Q: What does rev-vdW-DF2 give for the band of the antisymmetric deformation of CH3 bonded to Hf (mixed with the bend of CH bonded to two C and Hf; 2 modes per cell) at the reacting site after the step O-H* + Hf(MeCp)2Me(OMe) → O-Hf(MeCp)Me(OMe)* + MeCpH on SiO2(101) (α-cristobalite, 4.9 single silanols/nm²) (1.6 nm² cell) (remark: such values missed their lab check in r2SCAN+rVV10; the product may have lower forms)?
A: The intensity-weighted average harmonic wavenumber is 1377 cm^-1.

Q: What does r²SCAN+rVV10 give for the band of the C-H stretch of CH2 bonded to C and N (the 4th highest in wavenumber of 4 such; one mode per cell) at the reacting site after the step Si-H* + Hf(NEt2)4 → Si-Hf(NEt2)3* + HNEt2 on Si(100)-(2×1), with one H on each dimer atom (1.2 nm² cell) (remark: the product may have lower forms)?
A: The harmonic wavenumber is 2824 cm^-1, the ν_anh (Morse estimate) is 2686 cm^-1 and the vibrational wavenumber in the harmonic approximation with hydrogen exchanged for deuterium is 2067 cm^-1.

Task: estimate the r²SCAN+rVV10 result for the band of the bend of OH bonded to two Hf (the lower in wavenumber of 2 such; one mode per cell) at the reacting site before the step O-H* + Ru(EtCp)(dmpd) → O-Ru(EtCp)* + Hdmpd (dmpd = 2,4-dimethylpentadienyl) on hydroxylated monoclinic HfO2(-111) slab carrying 2.3 bridging and 2.3 terminal OH groups per square nanometer (1.3 nm² cell) (remark: such values missed their lab check in r2SCAN+rVV10).
Answer: harmonic wavenumber 944 cm^-1 and vibrational wavenumber in the harmonic approximation with hydrogen exchanged for deuterium 691 cm^-1

Task: estimate the rev-vdW-DF2 result for the band of the symmetric Si-N stretch of N bonded to Hf and two Si (mixed with the Si-N stretch of NH bonded to Hf and Si; one mode per cell) at the reacting site after the step N-H* + N-Hf(NH2)3* → (N)2Hf(NH2)2* + NH3 (earlier: HfCl4 binds at N-H and loses Cl as HCl, then NH3 replaces the grafted group's Cl with NH2, releasing HCl (three times)) on β-phase Si3N4 (0001) surface with areal densities of 6.0 NH2/nm² and 6.0 NH/nm² (1.5 nm² cell) (remark: such values missed their lab check in r2SCAN+rVV10; the product may have lower forms).
Answer: harmonic wavenumber 803 cm^-1

Task: estimate the DFT (PBEsol) result for the band of the Ga-O stretch of OH bonded to Ga (the lower in wavenumber of 2 such; one mode per cell) at the reacting site before the step O-H* + SiMe3(NMe2) → O-SiMe3* + HNMe2 on amorphous InGaZnO4 with 6.9 OH per nm² (1.2 nm² cell) (remark: such values missed their lab check in r2SCAN+rVV10; one small patch, and a learned potential made the glass).
Answer: harmonic wavenumber 606 cm^-1

Q: What does r²SCAN+rVV10 give for the band of the antisymmetric C-H stretch of CH3 bonded to three Ru (2 modes per cell) at the reacting site after the step GaMe3 → GaMe2* + Me* on clean Ru(0001) (1.0 nm² cell) (remark: such values missed their lab check in r2SCAN+rVV10; the product may have lower forms)?
A: The intensity-weighted average harmonic wavenumber is 2848 cm^-1, the ν_anh (Morse estimate) is 2704 cm^-1 and the vibrational wavenumber in the harmonic approximation with hydrogen exchanged for deuterium is 2101 cm^-1.